Mo (Im-3m), solute Ru on the (110) surface, unreconstructed, with the step along [1-11], on the vicinal (5 4 -1) surface with terraces 11.5 Å wide, one Ru per 8.1 Å of step, with Ru as an adatom on the terrace by RPBE on rescaled PBEsol geometries -> Ru site moment, m(Ru) 0.0 μB
Cu (Fm-3m), ruthenium as a solute on the (111) face, Ru adatom bound to the {100}-microfaceted (A) step of unreconstructed (557), terrace width 12.4 Å, Ru spacing 7.6 Å along the step by r2SCAN+rVV10 on rescaled PBEsol geometries -> Ru site moment, m(Ru) 2.0 μB
Ta2C (P-3m1), Ru_Ta defect by r2SCAN meta-GGA -> Ru site moment, m(Ru) 0.0 μB, V_rel -3.4 Å3, d_min(Ru-C) 2.17 Å
MoSi2 (I4/mmm), Ru migration by the interstitial mechanism by r2SCAN meta-GGA -> magnetic moment of Ru at the transition state 0.34 μB, saddle-point relaxation volume 25.7 Å3, nearest ruthenium-silicon distance at the transition state 2.16 Å, nearest ruthenium-molybdenum distance at the transition state 2.43 Å
V2AlC (P63/mmc), Ru migration by the interstitial mechanism by r2SCAN meta-GGA -> magnetic moment of Ru at the transition state 0.0 μB, saddle-point relaxation volume 17.9 Å3, nearest ruthenium-aluminum distance at the transition state 2.18 Å, nearest ruthenium-vanadium distance at the transition state 2.55 Å
Ti2AlC (P63/mmc), vacancy-mediated ruthenium diffusion, substituting for Al, as a complex with a vacant Al site by r2SCAN meta-GGA -> magnetic moment of Ru at the transition state 0.12 μB, saddle-point relaxation volume -4.3 Å3, nearest ruthenium-aluminum distance at the transition state 2.68 Å, nearest ruthenium-titanium distance at the transition state 2.72 Å
Ti2N (P42/mnm), Ru_i diffusion by r2SCAN meta-GGA -> magnetic moment of Ru at the transition state 0.0 μB, saddle-point relaxation volume 13.8 Å3, nearest ruthenium-titanium distance at the transition state 2.12 Å, nearest ruthenium-nitrogen distance at the transition state 2.62 Å
Au (Fm-3m), ruthenium on the gold sublattice at the γus configuration for (111) slip by 1/6[11-2] by r2SCAN meta-GGA -> local magnetic moment on Ru in the site adjacent to the fault plane 1.89 μB, local magnetic moment on Ru in the bulk-like region away from the fault 1.83 μB
HfB2 (P6/mmm), Ru migration by the interstitial mechanism by r2SCAN meta-GGA -> Ru magnetic moment in the lowest-energy configuration 0.0 μB, defect-induced volume change upon relaxation, lowest-energy state 29.4 Å3, nearest ruthenium-boron separation in the lowest-energy state 2.01 Å, nearest ruthenium-hafnium separation in the lowest-energy state 2.60 Å
Rh (Fm-3m), vacancy-mediated ruthenium diffusion, substituting for Rh, as a complex with a vacant Rh site by PBEsol on r2SCAN geometries -> magnetic moment of Ru at the transition state 0.0 μB